Calculated properties

- dissociation of adsorbed Al(CH3)3 into adsorbed Al(CH3)2 and CH3 on the Al/Ir-terminated IrAl(110) surface bearing 7.8 Cl atoms per nm², surface cell area 1.02 nm²: RPBE//rev-vdW-DF2 (remark: this method puts whole depositions too far uphill; the layer rearranges into a higher form than its reference, and a lower one may exist; it may split as it lands) energy change of the surface reaction, each species adsorbed on its own -0.11 eV
- the aqueous oxidation of the Ge-Ge bond of Ge(OH)3-GeH3 (a cluster model of germanium) by ClO⁻, 3 further explicit waters, etchant at 1 mol/L, one-step oxidation: PBE0-D3(BJ)/SMD//B3LYP-D4 (remark: this method missed its lab check) Gibbs free energy of association of the separated reactants into the reactant complex at 25 °C 22.5 kJ mol⁻¹, Gibbs energy of the transition state relative to the separated reactants (2 Ge-O bonds form, Ge-Ge breaks and O-Cl breaks, 25 °C) 67.6 kJ/mol, G(product complex) − G(separated reactants) at 25 °C -323.6 kJ mol⁻¹
- α-cristobalite SiO2(101) surface with 4.9 single silanol groups per nm², C atom (bonded to 3 H and C; one of 2 alike) of intact adsorbed GaMe2(OiPr), coverage = 0.61/nm2: HSE06 ΔSCF on r2SCAN+rVV10 geometries (remark: its lab check passed, but had no case like this) C 1s binding energy (referenced to the vacuum level of the adsorbate-free surface, calibrated to one measured line) 290.09 eV
- pristine m-WO3(001), ordered monolayer of the phosphonic acid C7H9O3P (R-PO(OH)2 → RPO3H* + H*, R = benzyl, H* on a surface anion), Γ = 1.84 molecules nm⁻², 1/cell: r2SCAN+rVV10 on rev-vdW-DF2 geometries (remark: this kind of calculation missed its lab check; such changes were mostly too negative; protons moved, so the layer isn't quite the equation's product) work function change upon coating (vacuum level shift, no band bending) -1.34 eV
- (2×2) phase of fcc-site O on Ir(111) at 1/4 ML coverage, Cl atom (bonded to W; Cl-W 2.30 Å) of intact adsorbed WOCl4, coverage = 0.98/nm2: RPBE ΔSCF on r2SCAN+rVV10 geometries (remark: its lab check passed, but had no case like this; partly dissociated, with a bond stretched by over 18%; at best metastable, as a reacted form is lower; a bond of the surface opens) EB(Cl 2p3/2) (EF = 0, calibrated to one experimental line) 197.74 eV
- α-Al2O3 [R-3c], Zn on Al's site next to a vacancy of O, charge +2, spin 1/2, about C1 symmetry, nucleus: O with 4 Al at 1.86 to 1.98 Å, 2.69 Å from the atom with the most spin, mean of 2 alike: HSE06 principal component of A(¹⁷O) with the smallest absolute value 1.29 MHz, principal component of A(¹⁷O) with the second-largest magnitude 1.31 MHz, largest-magnitude principal value of the ¹⁷O hyperfine tensor -11.1 MHz, core-polarization contribution to the ¹⁷O isotropic hyperfine coupling constant 3.38 MHz
- WC [P-6m2], WC-type, uniaxial tension along [2-1-13], other stress components relaxed: r2SCAN lateral strain in the [01-10] direction at 1% elongation -0.2 %, lateral strain in the [01-10] direction at 2.5% elongation -0.6 %, lateral strain in the [01-10] direction at 5% elongation -1.1 %, lateral strain in the [01-10] direction at 7.5% elongation -1.5 %, lateral strain in the [01-10] direction at 10% elongation -2.0 %, lateral strain in the [01-10] direction at 12.5% elongation -2.4 %
- 2H-MoS2 [P63/mmc], Br on S's site: DD-RSH-CAM (remark: a charge may not be stable; this method missed its lab check) transition level ε(−/0) measured down from the CBM 0.03 eV
- C [Fd-3m], Al on C's site next to S on C's site, charge 0, spin 1/2, about Cs symmetry, nucleus: C with 4 C at 1.51 to 1.55 Å, 3.92 Å from the atom with the most spin, mean of 2 alike: HSE06 ¹³C hyperfine A-tensor eigenvalue closest to zero 28.3 MHz, ¹³C hyperfine tensor eigenvalue with the second-largest absolute value 28.6 MHz, principal ¹³C hyperfine coupling constant of largest magnitude 34.1 MHz, core-polarization contribution to the ¹³C isotropic hyperfine coupling constant -1.00 MHz
- Ru(0001) with one hcp-bound O atom per four top-layer Ru atoms (2×2 periodicity), Zn atom (in C2H5Zn; bonded to C, and to 3 Ru of the surface) of reacted ZnEt2 (split into C2H5Zn (on Ru) and C2H5 (on Ru)), coverage = 0.57/nm2: r2SCAN ΔSCF on r2SCAN+rVV10 geometries (remark: its lab check passed, but had no case like this; its calibration, in a metal, may not carry over; other products may be lower) EB(Zn 2p3/2) (EF = 0, calibrated to one experimental line) 1021.15 eV
- a-In-Ga-O (cation ratio In:Ga = 1:2), O atom (bonded to 3 Ga; 2.98 Å from the defect) at interstitial H (charge +1; as a hydroxyl; nearest metals Ga at 2.6 Å, Ga at 2.6 Å, Ga at 2.7 Å, Ga at 3.1 Å and In at 3.3 Å): HSE06 on r2SCAN geometries (remark: such values missed their lab check; a learned potential made the glass; includes a lasting rearrangement of the glass) ¹⁷O NMR quadrupolar coupling parameter C_Q 6.25 MHz
- interstitial Mo in amorphous Al2SiO5, defect charge 0, ensemble average over cells: r2SCAN (remark: a learned potential made the glass) Bader charge of Mo in the initial-state minimum before the hop 1.42 e, initial-state total magnetic moment for migration 3 μ_B, nearest-neighbor distance of Mo in the initial state of migration 2.00 Å, E_strain(IS) of the amorphous host, migration 8.85 eV
- a-Ga-Zn-O (cation ratio Ga:Zn = 5:1), O atom (bonded to 3 Ga at 1.90 to 1.91 Å), pristine structure from quench run 3: HSE06 on r2SCAN geometries (remark: such values missed their lab check; a learned potential made the glass) ¹⁷O NMR quadrupolar coupling parameter C_Q 5.43 MHz
- Pd [Fm-3m], in tension along [100], other stresses relaxed: r2SCAN (remark: a lower, probably false magnetic state was set aside; past the first instability in r2SCAN) true tensile stress σ at ε = 7.5% 5.59 GPa, true tensile stress σ at ε = 10% 8.23 GPa, true tensile stress σ at ε = 12.5% 11.2 GPa, true tensile stress σ at ε = 15% 14.1 GPa, true tensile stress σ at ε = 17.5% 16.7 GPa, true tensile stress σ at ε = 20% 18.9 GPa
- aqueous-phase scission of the vanadium–oxygen bond in VO(OH)2-OVO(OH)2 (a molecular model for V2O5) by H2O2 (whose oxygen–oxygen bond stays intact), 3 additional explicit H₂O, etchant at 1 mol L⁻¹, path starting with binding of the new group at the metal center: ωB97M-V/SMD//B3LYP-D4 (remark: this method missed its lab check; includes the metal's uptake of water; the metal may hold too few waters; forms with a further bridge, which can be much lower, were left out) electronic energy of the reactant complex relative to the isolated reactants -42.3 kJ mol⁻¹, TS1 electronic energy relative to the free reactants (V-O bond forms) -21.2 kJ mol⁻¹, electronic energy ΔE of the third TS (transfer of H) measured from the isolated reactants -36.3 kJ mol⁻¹
- amorphous InGaZnO4 cooled from the melt at 3 K/ps, O atom (bonded to 3 In and 1 Ga; 2.79 Å from the defect) at an O vacancy (charge 0; the missing O was bonded to 2 In and 1 Ga; nearest metals In at 1.4 Å, In at 2.3 Å, Ga at 2.4 Å, In at 3.1 Å and Zn at 3.2 Å): r2SCAN (remark: not checked against measurements; a learned potential made the glass; with the core hole its sign may differ) O 1s binding energy shift without final-state effects, relative to the O average in the defect-free film 0.23 eV, defect-induced initial-state shift in the O 1s binding energy of the same atom -0.26 eV
- 4H-SiC, germanium–aluminum complex (Ge_{Si}–Al_{Si}), 4H polytype, charge 0, spin 1/2, on the hexagonal site of Si and the hexagonal site of Si, about C1 symmetry, nucleus: Al with 4 C at 1.96 to 2.01 Å, part of the defect, 2.01 Å from the atom with the most spin: r2SCAN on HSE06 geometries (remark: probably depends on the cell's size; the isotropic part lacks core polarization) isotropic component of the aluminum-27 hyperfine interaction -15.2 MHz, ²⁷Al anisotropic hyperfine constant b (A∥ = a + 2b) 5.01 MHz
- fluorinated MgO(111), with 13.1 bridging F per nm², band of the antisymmetric Mg-F stretch of F bonded to three Mg (mixed with the Mg-F stretch of F bonded to three Mg; motion of the slab's own bonds; 15 modes per cell), cell area 0.9 nm²: rev-vdW-DF2 (remark: such values missed their lab check in r2SCAN+rVV10) harmonic band position averaged over modes with intensities as weights 403 cm⁻¹
- gas-phase dissociation Y(NMe2)2(OH) → Y(NMe2)2 + OH: PBE0-D3(BJ)//ωB97X-D3(BJ) (remark: not checked against measurements) dissociation energy at 0 K 5.17 eV
- zinc-blende InP [F-43m], Sn on In's site next to a vacancy of P, charge +1, spin 1/2, about Cs symmetry, nucleus: In with 4 P at 2.55 to 2.57 Å, 7.27 Å from the atom with the most spin, mean of 2 alike: HSE06 (remark: this charge is never the stable one; the isotropic part lacks core polarization) smallest-magnitude principal value of the ¹¹⁵In hyperfine tensor 78.4 MHz, intermediate-magnitude principal value of the ¹¹⁵In hyperfine tensor 79.6 MHz, ¹¹⁵In HFC tensor principal value of greatest magnitude 92.9 MHz
- wurtzite GaN with Ti replacing Ga at the 180° domain wall on (21-30), IDB*-type boundary kinked every 2½ cells, advancing by displacement of its kinks, defect in the +1 charge state, 87 Å² of wall per defect: r2SCAN+rVV10 (remark: not checked against measurements; uncorrected for its images' field, which can attract the wall) activation energy of the single wall step that crosses the defect, taken in the easier direction 0.882 eV, energy barrier for the domain wall to step through the defect in the harder direction 0.884 eV, maximum cumulative energy rise as the domain wall passes the defect, easier direction 1.325 eV, overall activation energy for the domain wall to cross the defect, harder direction 1.325 eV
- arsenic dangling bond backed by two Ga atoms and one As atom, near an Al2O3/GaAs(001) (As-terminated) interface, 1.6 Å into the GaAs from interface 2, the lower As-terminated (001) face of GaAs against Al2O3, total charge 0, reaction: As-H + H2O → As-OH + H2: r2SCAN+rVV10 + transition-state theory with a kT/h prefactor (remark: one path at one site in one model; a route with other bond changes is lower; an end point may not be fully relaxed; more than one step, with one saddle converged; a lower spin state wasn't relaxed; not checked against measurements) log10 k_−1 (k_−1 in s⁻¹, reverse step, ZPE-corrected) at 125 °C -12.0, log10 k_−1 (k_−1 in s⁻¹, reverse step, ZPE-corrected) at 400 °C -1.6
- La-doped HfO2/SiO2 gate stack on Si(001), Si atom (bonded to 2 O at 1.63 to 1.65 Å and 2 Si at 2.36 to 2.38 Å; bonded to the added O; 0.4 Å into the Si from the Si/SiO2 interface at the channel's lower face) at a Si dangling bond (backed by two Si and one O) with added OH (charge 0; 0.7 Å into the amorphous SiO2 from the Si/SiO2 interface at the channel's lower face) in a stack: PBEsol ΔSCF on HSE06 geometries (remark: atoms' shifts narrowly missed their lab check; one small model of the interface; the frozen core made Si's shifts 12% too large in test molecules) Si 2p BE shift vs. the same atom without the defect 0.42 eV, initial-state term of ΔEB(Si 2p) relative to the same atom in the defect-free model 0.30 eV, Si 2p ΔBE, final-state part (with defect minus without, same atom) 0.12 eV
- polar orthorhombic (Pca21) Hf0.5Zr0.5O2 with Sn on 6.25% of the cation sites, (111) film at 0% biaxial strain, one quasi-random Hf15Zr15Sn2O64 cell, uniform polarization reversal with the polar and spacer layers swapping roles: r2SCAN (remark: the same calculation in r2SCAN+rVV10 missed its lab check; another path to the same state is lower; real films switch at far lower fields) intrinsic Ec from the steepest slope of the path (forward) 10.4 MV/cm, Ec (intrinsic, max. path slope, backward) 10.1 MV/cm